We ran RPBE ΔSCF on r2SCAN+rVV10 geometries on a C atom (bonded to H, O and C, and to 2 Ru of the surface) of intact adsorbed butanal on pristine ruthenium (0001) substrate (surface coverage 0.99 nm⁻²) (remark: not checked against measurements) and found that its core-level C 1s binding-energy shift (relative to C bonded to H, O and C in gaseous butanal, after adding the adsorbate-free surface's work function) is -3.03 eV.
When a C atom (in C4H8O; bonded to 2 H and 2 C; one of 2 alike) of reacted butanal (inserted into a surface Si-O bond) on amorphous SiO2 after drying, with 1.4 free OH/nm² and exposed, strained Si centers (surface coverage 0.69 nm⁻²) is calculated with PBEsol ΔSCF on r2SCAN+rVV10 geometries (remark: not checked against measurements; one small patch, and a learned potential made the glass; the surface is metastable, as it has a lower form; other products may be lower), the core-level C 1s binding-energy shift (relative to C bonded to 2 H and 2 C in gaseous butanal, 1.52 and 1.52 Å from its heavy neighbours) is -0.62 eV.
When a C atom (in C9H24HfN3; bonded to 3 H and N; one of 3 alike) of the adsorbed product of the step Hf(NEtMe)4 → Hf(NEtMe)3* + NEtMe* on bare TiN(100) (coverage 0.86 per nm²) is calculated with r2SCAN ΔSCF on r2SCAN+rVV10 geometries (remark: not checked against measurements; the product may have lower forms; the hole is probably overscreened in this small cell), the core-level C 1s binding-energy shift (relative to C bonded to 3 H and N in gaseous Hf(NEtMe)4, after adding the adsorbate-free surface's work function) is -1.31 eV and the final-state (screening) part of the C 1s shift (relative to C bonded to 3 H and N in gaseous Hf(NEtMe)4, after adding the adsorbate-free surface's work function) is -1.94 eV.
When a C atom (bonded to 3 H and N; one of 6 alike) of intact adsorbed HfCp(NMe2)3 on bare Cu(111) (coverage 0.67 per nm²) is calculated with RPBE ΔSCF on r2SCAN+rVV10 geometries (remark: not checked against measurements), the work-function-corrected C 1s BE shift (adsorbate-free surface Φ added) relative to C coordinated to 3 H and one N in tris(dimethylamino)cyclopentadienylhafnium vapor is -0.63 eV.
We ran r2SCAN ΔSCF on r2SCAN+rVV10 geometries on a C atom (in C2H6ClSi; bonded to 3 H and Si; one of 2 alike) of reacted SiMe2Cl2 (split into C2H6ClSi (on Si) and Cl (on Si)) on Si(100)-p(2×2) (clean, buckled dimers) (surface coverage 0.85 nm⁻²) (remark: not checked against measurements; other products may be lower) and found that its core-level C 1s binding-energy shift (relative to C bonded to 3 H and Si in gaseous SiMe2Cl2) is -1.26 eV, its initial-state part of the C 1s shift (relative to C bonded to 3 H and Si in gaseous SiMe2Cl2) is 0.30 eV and its final-state (screening) part of the C 1s shift (relative to C bonded to 3 H and Si in gaseous SiMe2Cl2) is -1.56 eV.
We ran r2SCAN ΔSCF on r2SCAN+rVV10 geometries on a C atom (in CH3In; bonded to 3 H and In) of reacted InMe3 (split into CH3In (on Co) and 2 × CH3 (on Co)) on pristine cobalt (0001) substrate (surface coverage 1.19 nm⁻²) (remark: not checked against measurements; other products may be lower; the hole is probably overscreened in this small cell; a charge-transfer final state, so the main line may lie higher) and found that its EB(C 1s) + Φ(adsorbate-free surface) − EB(C 1s, C bonded to 3 H and In in gas-phase InMe3) is -0.33 eV and its final-state (screening) part of the C 1s shift (relative to C bonded to 3 H and In in gaseous InMe3, after adding the adsorbate-free surface's work function) is -2.00 eV.
We ran r2SCAN ΔSCF on r2SCAN+rVV10 geometries on a C atom (in C10H10Co2O4; bonded to H, C and Co, and to Ir of the surface) of reacted dicobalt hexacarbonyl tert-butylacetylene (split into C10H10Co2O4 (on Ir), CO (on Ir and O) and CO2 (with O from the slab, with no bond to the surface)) on Ir(111) with one fcc-bound O atom per four top-layer Ir atoms (2×2 periodicity) (surface coverage 0.98 nm⁻²) (remark: not checked against measurements; other products may be lower) and found that its core-level C 1s binding-energy shift (relative to C bonded to H, C and 2 Co in gaseous CCTBA, after adding the adsorbate-free surface's work function) is -1.44 eV, its initial-state part of the C 1s shift (relative to C bonded to H, C and 2 Co in gaseous CCTBA, after adding the adsorbate-free surface's work function) is 0.84 eV and its final-state (screening) part of the C 1s shift (relative to C bonded to H, C and 2 Co in gaseous CCTBA, after adding the adsorbate-free surface's work function) is -2.28 eV.
We ran r2SCAN ΔSCF on r2SCAN+rVV10 geometries on a C atom (bonded to 2 H, C and S) of intact adsorbed EtSH on clean NiSi(010) (Pnma setting, b the shortest axis) (surface coverage 0.89 nm⁻²) (remark: not checked against measurements; the thin slab distorts; the surface is metastable, as it has a lower form; at best metastable, as a reacted form is lower) and found that its core-level C 1s binding-energy shift (relative to C bonded to 2 H, C and S in gaseous EtSH, after adding the adsorbate-free surface's work function) is -1.27 eV, its initial-state part of the C 1s shift (relative to C bonded to 2 H, C and S in gaseous EtSH, after adding the adsorbate-free surface's work function) is 1.06 eV and its final-state (screening) part of the C 1s shift (relative to C bonded to 2 H, C and S in gaseous EtSH, after adding the adsorbate-free surface's work function) is -2.33 eV.
When a C atom (in C6H18HfN3; bonded to 3 H and N; C-N 1.46 Å) of the adsorbed product of the step Hf(NMe2)4 → Hf(NMe2)3* + NMe2* on bare AlN(10-10) (coverage 1.08 per nm²) is calculated with r2SCAN ΔSCF on r2SCAN+rVV10 geometries (remark: not checked against measurements; the product may have lower forms), the C 1s XPS chemical shift vs. C bonded to 3 H and one N in gaseous tetrakis(dimethylamido)hafnium is -0.65 eV, the initial-state contribution to the C 1s core-level shift relative to C bonded to 3 H and N in gas-phase Hf(NMe2)4 is 0.54 eV and the ΔBE_final-state(C 1s) vs. C bonded to 3 H and N in Hf(NMe2)4(g) is -1.19 eV.
When a C atom (in C5H7O2; bonded to H and 2 C) of reacted acetylacetone (enol) (split into C5H7O2 (on Mo) and H (on Mo)) on Mo(110) with one threefold-site O atom per two top-layer Mo atoms (2×1 periodicity) (surface coverage 0.89 nm⁻²) is calculated with PBEsol ΔSCF on r2SCAN+rVV10 geometries (remark: not checked against measurements; other products may be lower), the core-level C 1s binding-energy shift (relative to C bonded to H and 2 C in gaseous Hacac, after adding the adsorbate-free surface's work function) is -0.81 eV.
We ran r2SCAN ΔSCF on r2SCAN+rVV10 geometries on a C atom (in C11H22HfN3; bonded to H and 2 C, and to Ru of the surface; one of 2 alike) of reacted HfCp(NMe2)3 (split into C11H22HfN3 (on Al and Ru) and H (on Ru)) on clean RuAl(110) slab (surface coverage 1.00 nm⁻²) (remark: not checked against measurements; other products may be lower) and found that its core-level C 1s binding-energy shift (relative to C bonded to H, 2 C and Hf in gaseous HfCp(NMe2)3, after adding the adsorbate-free surface's work function) is -1.25 eV, its initial-state part of the C 1s shift (relative to C bonded to H, 2 C and Hf in gaseous HfCp(NMe2)3, after adding the adsorbate-free surface's work function) is 1.21 eV and its final-state (screening) part of the C 1s shift (relative to C bonded to H, 2 C and Hf in gaseous HfCp(NMe2)3, after adding the adsorbate-free surface's work function) is -2.46 eV.
When a C atom (in C10H24N3W; bonded to 3 H and C; one of 6 alike) of the adsorbed product of the step N-H* + W(NtBu)2(NMe2)2 → N-W(NtBu)2(NMe2)* + HNMe2 on β-Si3N4 (0001) facet functionalized with NH2 at 6.0/nm² and NH at 6.0/nm² (surface coverage 0.67 nm⁻²) is calculated with r2SCAN ΔSCF on r2SCAN+rVV10 geometries (remark: not checked against measurements; the product may have lower forms), the core-level C 1s binding-energy shift (relative to C bonded to 3 H and C in gaseous W(NtBu)2(NMe2)2) is -0.83 eV, the initial-state part of the C 1s shift (relative to C bonded to 3 H and C in gaseous W(NtBu)2(NMe2)2) is -0.16 eV and the final-state (screening) part of the C 1s shift (relative to C bonded to 3 H and C in gaseous W(NtBu)2(NMe2)2) is -0.67 eV.
We ran HSE06 ΔSCF on r2SCAN+rVV10 geometries on a C atom (in C5HF6O2, which has no bond to the surface; bonded to O and 2 C; one of 2 alike) of reacted hexafluoroacetylacetone (enol) (split into C5HF6O2 (with no bond to the surface) and H (on O)) on hydroxylated α-Al2O3(0001) slab carrying 15.3 bridging OH groups per square nanometer of surface (surface coverage 0.73 nm⁻²) (remark: not checked against measurements; other products may be lower; less sure, as electrons probably drifted into a level that the hole pulls down) and found that its C 1s binding energy shift relative to C bonded to O and 2 C in gas-phase Hhfac (heavy-atom neighbors at 1.23, 1.43 and 1.54 Å) is -2.87 eV.
We ran PBEsol ΔSCF on r2SCAN+rVV10 geometries on a C atom (bonded to 3 H and O) of intact adsorbed MeOH on clean MgO(100) slab (surface coverage 0.71 nm⁻²) (remark: not checked against measurements) and found that its shift in carbon 1s binding energy from that of C bonded to 3 H and O in methanol vapor is -1.19 eV.
When a C atom (bonded to 3 H and N; C-N 1.46 Å) of intact adsorbed ZrCp(NMe2)3 on OH-terminated amorphous InGaZnO4 (6.9 OH nm⁻²) (surface coverage 0.86 nm⁻²) is calculated with PBEsol ΔSCF on r2SCAN+rVV10 geometries (remark: not checked against measurements; one small patch, and a learned potential made the glass; the surface is metastable, as it has a lower form; at best metastable, as a reacted form is lower), the C 1s core-level shift relative to C bonded to 3 H and N in gas-phase ZrCp(NMe2)3 is -1.20 eV.
We ran PBEsol ΔSCF on r2SCAN+rVV10 geometries on a C atom (in C2H5O; bonded to 2 H, O and C) of reacted MeCHO (turned into C2H5O (with H from the slab, on Si)) on (2×1)-reconstructed Si0.5Ge0.5(100) with each dimer atom capped by a single H (surface coverage 0.82 nm⁻²) (remark: not checked against measurements; one random arrangement of the alloy; other products may be lower) and found that its core-level C 1s binding-energy shift (relative to C bonded to H, O and C in gaseous MeCHO) is -3.22 eV.
When a C atom (in C8H8O2Ru; bonded to 2 H and 2 C; one of 2 alike) of the adsorbed product of the step Ru(chd)(CO)3 → Ru(chd)(CO)2* + CO (chd = 1,3-cyclohexadiene) on hydroxylated monoclinic HfO2 (-111) facet with 2.3 terminal OH and 2.3 μ-OH groups per nm² (surface coverage 0.76 nm⁻²) is calculated with PBEsol ΔSCF on r2SCAN+rVV10 geometries (remark: not checked against measurements; the product may have lower forms), the core-level C 1s binding-energy shift (relative to C bonded to 2 H and 2 C in gaseous Ru(chd)(CO)3) is -0.91 eV.
We ran PBEsol ΔSCF on HSE06 geometries on a C atom (bonded to 3 Si at 1.78 to 1.81 Å; 1.9 Å from the defect's centre; 1.2 Å into the 4H-SiC from the interface) at interstitial H (charge -1; 0.6 Å into the amorphous SiO2 from the interface) in a stack of SiO2/4H-SiC(1-100) stack (remark: atoms' shifts narrowly missed their lab check; one small model of the interface; the H stays a proton, with its electrons on the stack's own atoms) and found that its C 1s BE shift (reference: mean peak position inside defect-free 4H-SiC) is -1.86 eV, its carbon 1s chemical shift excluding final-state screening, referred to the average photoemission line inside the defect-free SiC (4H polytype) is -1.85 eV and its final-state shift ΔE_final(C 1s) vs. the mean line inside defect-free 4H-SiC is -0.01 eV.